formula; case; functional; remark; E_seg,min (from a bulk Mo substitutional site, negative if bound) [eV]
Se solute at the Σ5(210)[001] STGB in bcc Mo; 1 solute atom per 0.89 nm²; PBEsol; the same calculation in r2SCAN missed its lab check; -1.60